DFT results

HISS predicts that V_O in a-In-Al-O (In:Al = 2:1) (remark: a learned potential made the glass; leaves out levels buried in the valence band; some of its traps are shallow in r2SCAN, and may ionise in a larger cell) has a standard deviation across sites of the occupied Kohn–Sham defect state energy, in the 0 charge state of 0.45 eV.
HISS gives an O vacancy holding one H in amorphous Ga-Zn oxide (Ga:Zn = 5:1) (remark: a learned potential made the glass; not checked against measurements; leaves out levels buried in the valence band) a standard deviation across sites of the occupied Kohn–Sham defect state energy, in the -1 charge state of 0.27 eV.
r2SCAN predicts that interstitial H in amorphous In-Sc oxide (In:Sc = 5:1) (remark: a learned potential made the glass; not checked against measurements; leaves out levels buried in the valence band; some of its traps are shallow in r2SCAN, and may ionise in a larger cell) has a site-to-site standard deviation of the filled KS defect state, q = -1, hydroxyl plus two trapped electrons of 0.23 eV.
r2SCAN gives O vacancy in amorphous In–Ga–Mg–O with a cation ratio In:Ga:Mg of 1:1:1 (remark: a learned potential made the glass; probably too shallow; leaves out levels buried in the valence band) a standard deviation across sites of the occupied Kohn–Sham defect state energy, in the 0 charge state of 0.37 eV.
r2SCAN predicts that O vacancy in amorphous In–Al–Zn–O with a cation ratio In:Al:Zn of 3:1:2 (remark: a learned potential made the glass; probably too shallow; leaves out levels buried in the valence band; some of its traps are shallow in r2SCAN, and may ionise in a larger cell) has a standard deviation across sites of the occupied Kohn–Sham defect state energy, in the 0 charge state of 0.39 eV.
DD-PBE0 gives an O vacancy in amorphous In-Ge oxide (In:Ge = 5:1) (remark: a learned potential made the glass; leaves out levels buried in the valence band; some of its traps are shallow in r2SCAN, and may ionise in a larger cell) a standard deviation across sites of the occupied Kohn–Sham defect state energy, in the 0 charge state of 0.50 eV.